Simulation summary

- isolated neutral Ba–La atom pair, lowest electronic state found, relative to the separated-atom limit: scalar-relativistic MP2 (remark: not checked against measurements; less sure, as one determinant describes the pair poorly) interaction energy at a separation of 0.8 Å 808.3 eV
- isolated neutral Sc–Kr atom pair, lowest electronic state found, relative to the separated-atom limit: scalar-relativistic Hartree-Fock (remark: not checked against measurements) interaction energy at a separation of 1.2 Å 68.79 eV, interaction energy at a separation of 1.3 Å 48.92 eV, interaction energy at a separation of 1.4 Å 35.11 eV, interaction energy at a separation of 1.5 Å 25.33 eV, interaction energy at a separation of 1.6 Å 18.30 eV, interaction energy at a separation of 1.8 Å 9.534 eV
- isolated neutral F–Au atom pair, lowest electronic state found, relative to the separated-atom limit: scalar-relativistic LDA (remark: not checked against measurements) interaction energy at a separation of 1.2 Å 21.47 eV, interaction energy at a separation of 1.3 Å 10.27 eV, interaction energy at a separation of 1.4 Å 3.570 eV, interaction energy at a separation of 1.5 Å -0.322 eV, interaction energy at a separation of 1.6 Å -2.482 eV, interaction energy at a separation of 1.8 Å -4.069 eV
- isolated neutral Ti–Re atom pair, lowest electronic state found, relative to the separated-atom limit: scalar-relativistic ωB97M-V (remark: not checked against measurements) interaction energy at a separation of 0.7 Å 653.7 eV, interaction energy at a separation of 0.8 Å 372.2 eV, interaction energy at a separation of 0.9 Å 215.4 eV
- isolated neutral Br–Sb atom pair, lowest electronic state found, relative to the separated-atom limit: scalar-relativistic LDA (remark: not checked against measurements) interaction energy at a separation of 1.3 Å 59.64 eV, interaction energy at a separation of 1.4 Å 39.21 eV, interaction energy at a separation of 1.5 Å 25.12 eV, interaction energy at a separation of 1.6 Å 15.38 eV, interaction energy at a separation of 1.8 Å 4.135 eV, interaction energy at a separation of 2 Å -0.930 eV
- isolated neutral Cl–Zn atom pair, lowest electronic state found, relative to the separated-atom limit: scalar-relativistic LDA (remark: not checked against measurements) interaction energy at a separation of 1.1 Å 43.54 eV, interaction energy at a separation of 1.2 Å 27.23 eV, interaction energy at a separation of 1.3 Å 16.31 eV, interaction energy at a separation of 1.4 Å 9.067 eV, interaction energy at a separation of 1.5 Å 4.343 eV, interaction energy at a separation of 1.6 Å 1.326 eV
- isolated neutral P–Cd atom pair, lowest electronic state found, relative to the separated-atom limit: scalar-relativistic LDA (remark: not checked against measurements) interaction energy at a separation of 0.25 Å 7732.8 eV, interaction energy at a separation of 0.3 Å 5137.8 eV, interaction energy at a separation of 0.35 Å 3569.6 eV, interaction energy at a separation of 0.4 Å 2504.3 eV, interaction energy at a separation of 0.45 Å 1796.9 eV, interaction energy at a separation of 0.5 Å 1323.3 eV
- isolated neutral Ag–Pt atom pair, lowest electronic state found, relative to the separated-atom limit: scalar-relativistic MP2 (remark: not checked against measurements; lacks spin-orbit coupling, which matters here) interaction energy at a separation of 1.8 Å 5.567 eV, interaction energy at a separation of 2 Å 0.479 eV, interaction energy at a separation of 2.2 Å -1.576 eV, interaction energy at a separation of 2.4 Å -2.274 eV
- isolated neutral Mn–Ni atom pair, lowest electronic state found, relative to the separated-atom limit: scalar-relativistic LDA (remark: not checked against measurements) interaction energy at a separation of 0.25 Å 7561.7 eV, interaction energy at a separation of 0.3 Å 4871.2 eV, interaction energy at a separation of 0.35 Å 3313.0 eV, interaction energy at a separation of 0.4 Å 2350.2 eV, interaction energy at a separation of 0.45 Å 1626.3 eV, interaction energy at a separation of 0.5 Å 1131.1 eV
- isolated neutral K–Sc atom pair, lowest electronic state found, relative to the separated-atom limit: scalar-relativistic r²SCAN (remark: not checked against measurements) interaction energy at a separation of 0.5 Å 876.6 eV, interaction energy at a separation of 0.6 Å 529.9 eV, interaction energy at a separation of 0.7 Å 331.6 eV, interaction energy at a separation of 0.8 Å 204.3 eV, interaction energy at a separation of 0.9 Å 129.2 eV, interaction energy at a separation of 1 Å 87.70 eV
- an isolated pair of neutral Ar and Au atoms, lowest electronic state found, relative to the separate atoms: scalar-relativistic PBE0 (remark: not checked against measurements) interaction energy at a separation of 0.3 Å 8225.3 eV, interaction energy at a separation of 0.35 Å 5534.8 eV, interaction energy at a separation of 0.4 Å 3835.1 eV, interaction energy at a separation of 0.45 Å 2715.6 eV, interaction energy at a separation of 0.5 Å 1969.7 eV, interaction energy at a separation of 0.6 Å 1108.1 eV
- an isolated pair of neutral C and Br atoms, lowest electronic state found, relative to the separate atoms: scalar-relativistic r²SCAN (remark: not checked against measurements) interaction energy at a separation of 1.5 Å -1.875 eV, interaction energy at a separation of 1.6 Å -3.029 eV
- isolated neutral Ar–Os atom pair, lowest electronic state found, relative to the separated-atom limit: scalar-relativistic LDA (remark: not checked against measurements; lacks spin-orbit coupling, which matters here) interaction energy at a separation of 1 Å 136.3 eV, interaction energy at a separation of 1.1 Å 85.59 eV, interaction energy at a separation of 1.2 Å 54.51 eV, interaction energy at a separation of 1.3 Å 34.93 eV, interaction energy at a separation of 1.4 Å 22.38 eV, interaction energy at a separation of 1.5 Å 14.31 eV
- an isolated pair of neutral C and Xe atoms, lowest electronic state found, relative to the separate atoms: scalar-relativistic PBE0 (remark: not checked against measurements) interaction energy at a separation of 1.6 Å 4.585 eV, interaction energy at a separation of 1.8 Å 1.575 eV, interaction energy at a separation of 2 Å 0.364 eV, interaction energy at a separation of 2.2 Å -0.092 eV, interaction energy at a separation of 2.4 Å -0.227 eV
- isolated neutral Ge–Cd atom pair, lowest electronic state found, relative to the separated-atom limit: scalar-relativistic PBE0 (remark: not checked against measurements; the basis may hold a barely bound electron too tightly) interaction energy at a separation of 0.35 Å 6325.2 eV
- isolated neutral Al–K atom pair, lowest electronic state found, relative to the separated-atom limit: scalar-relativistic LDA (remark: not checked against measurements) interaction energy at a separation of 0.4 Å 1156.5 eV, interaction energy at a separation of 0.45 Å 837.9 eV, interaction energy at a separation of 0.5 Å 618.8 eV, interaction energy at a separation of 0.6 Å 361.9 eV, interaction energy at a separation of 0.7 Å 230.1 eV, interaction energy at a separation of 0.8 Å 156.6 eV
- isolated neutral Ne–Ru atom pair, lowest electronic state found, relative to the separated-atom limit: scalar-relativistic Hartree-Fock (remark: not checked against measurements) interaction energy at a separation of 1.8 Å 3.042 eV, interaction energy at a separation of 2 Å 1.510 eV, interaction energy at a separation of 2.2 Å 0.815 eV, interaction energy at a separation of 2.4 Å 0.471 eV, interaction energy at a separation of 2.6 Å 0.286 eV, interaction energy at a separation of 2.8 Å 0.178 eV
- an isolated pair of neutral Si and P atoms, lowest electronic state found, relative to the separate atoms: scalar-relativistic LDA (remark: not checked against measurements) interaction energy at a separation of 0.4 Å 1023.0 eV, interaction energy at a separation of 0.45 Å 772.3 eV, interaction energy at a separation of 0.5 Å 568.3 eV, interaction energy at a separation of 0.6 Å 321.0 eV, interaction energy at a separation of 0.7 Å 193.3 eV, interaction energy at a separation of 0.8 Å 123.0 eV
- isolated neutral V–Ni atom pair, lowest electronic state found, relative to the separated-atom limit: scalar-relativistic ωB97M-V (remark: not checked against measurements) interaction energy at a separation of 1.8 Å -0.275 eV, interaction energy at a separation of 2 Å -0.876 eV
- isolated neutral F–Bi atom pair, lowest electronic state found, relative to the separated-atom limit: scalar-relativistic ωB97M-V (remark: not checked against measurements) interaction energy at a separation of 0.6 Å 657.9 eV, interaction energy at a separation of 0.7 Å 385.6 eV, interaction energy at a separation of 0.8 Å 236.0 eV
- isolated neutral Zr–Xe atom pair, lowest electronic state found, relative to the separated-atom limit: scalar-relativistic MP2 (remark: not checked against measurements) interaction energy at a separation of 1.4 Å 65.18 eV, interaction energy at a separation of 1.5 Å 45.32 eV, interaction energy at a separation of 1.6 Å 31.68 eV, interaction energy at a separation of 1.8 Å 15.66 eV, interaction energy at a separation of 2 Å 7.535 eV, interaction energy at a separation of 2.2 Å 3.710 eV
- isolated neutral Cl–Tc atom pair, lowest electronic state found, relative to the separated-atom limit: scalar-relativistic r²SCAN (remark: not checked against measurements) interaction energy at a separation of 0.25 Å 7901.7 eV, interaction energy at a separation of 0.3 Å 5214.0 eV, interaction energy at a separation of 0.35 Å 3634.3 eV, interaction energy at a separation of 0.4 Å 2546.0 eV, interaction energy at a separation of 0.45 Å 1814.4 eV, interaction energy at a separation of 0.5 Å 1332.1 eV
- isolated neutral Cl–Sr atom pair, lowest electronic state found, relative to the separated-atom limit: scalar-relativistic CCSD(T) (remark: not checked against measurements) interaction energy at a separation of 0.7 Å 446.1 eV, interaction energy at a separation of 0.8 Å 294.5 eV, interaction energy at a separation of 0.9 Å 197.5 eV, interaction energy at a separation of 1 Å 131.7 eV, interaction energy at a separation of 1.1 Å 88.30 eV, interaction energy at a separation of 1.2 Å 60.19 eV
- isolated neutral Al–Sr atom pair, lowest electronic state found, relative to the separated-atom limit: scalar-relativistic r²SCAN (remark: not checked against measurements) interaction energy at a separation of 1.1 Å 75.23 eV, interaction energy at a separation of 1.2 Å 52.28 eV, interaction energy at a separation of 1.3 Å 36.07 eV, interaction energy at a separation of 1.4 Å 25.04 eV, interaction energy at a separation of 1.5 Å 17.57 eV, interaction energy at a separation of 1.6 Å 12.51 eV
- isolated neutral Co–Cd atom pair, lowest electronic state found, relative to the separated-atom limit: scalar-relativistic PBE0 (remark: not checked against measurements) interaction energy at a separation of 2.2 Å 0.282 eV, interaction energy at a separation of 2.4 Å -0.183 eV
- isolated neutral Al–Bi atom pair, lowest electronic state found, relative to the separated-atom limit: scalar-relativistic ωB97M-V (remark: not checked against measurements; lacks spin-orbit coupling, which matters here) interaction energy at a separation of 1.6 Å 11.39 eV, interaction energy at a separation of 1.8 Å 4.237 eV, interaction energy at a separation of 2 Å 0.901 eV, interaction energy at a separation of 2.2 Å -0.691 eV, interaction energy at a separation of 2.4 Å -1.443 eV
- isolated neutral Si–Ti atom pair, lowest electronic state found, relative to the separated-atom limit: scalar-relativistic Hartree-Fock (remark: not checked against measurements) interaction energy at a separation of 0.45 Å 927.8 eV, interaction energy at a separation of 0.5 Å 690.2 eV, interaction energy at a separation of 0.6 Å 414.2 eV, interaction energy at a separation of 0.7 Å 271.3 eV, interaction energy at a separation of 0.8 Å 179.1 eV, interaction energy at a separation of 0.9 Å 116.2 eV
- an isolated pair of neutral Zn and Hf atoms, lowest electronic state found, relative to the separate atoms: scalar-relativistic LDA (remark: not checked against measurements) interaction energy at a separation of 0.8 Å 420.9 eV, interaction energy at a separation of 0.9 Å 250.2 eV
- isolated neutral Mg–Sn atom pair, lowest electronic state found, relative to the separated-atom limit: scalar-relativistic CCSD(T) (remark: not checked against measurements; less sure, as one determinant describes the pair poorly) interaction energy at a separation of 0.8 Å 264.3 eV
- isolated neutral Cl–Fe atom pair, lowest electronic state found, relative to the separated-atom limit: scalar-relativistic Hartree-Fock (remark: not checked against measurements) interaction energy at a separation of 0.2 Å 8450.1 eV, interaction energy at a separation of 0.25 Å 5317.0 eV, interaction energy at a separation of 0.3 Å 3479.5 eV, interaction energy at a separation of 0.35 Å 2358.0 eV, interaction energy at a separation of 0.4 Å 1638.9 eV, interaction energy at a separation of 0.45 Å 1173.5 eV
- isolated neutral Si–Ni atom pair, lowest electronic state found, relative to the separated-atom limit: scalar-relativistic MP2 (remark: not checked against measurements) interaction energy at a separation of 0.5 Å 768.6 eV, interaction energy at a separation of 0.6 Å 443.4 eV, interaction energy at a separation of 0.7 Å 262.3 eV, interaction energy at a separation of 0.9 Å 85.66 eV, interaction energy at a separation of 1 Å 49.98 eV, interaction energy at a separation of 1.1 Å 29.31 eV
- isolated neutral Mg–Lu atom pair, lowest electronic state found, relative to the separated-atom limit: scalar-relativistic CCSD(T) (remark: not checked against measurements) interaction energy at a separation of 1.2 Å 49.15 eV, interaction energy at a separation of 1.3 Å 33.85 eV, interaction energy at a separation of 1.4 Å 23.59 eV, interaction energy at a separation of 1.5 Å 16.79 eV, interaction energy at a separation of 1.6 Å 12.23 eV, interaction energy at a separation of 1.8 Å 6.849 eV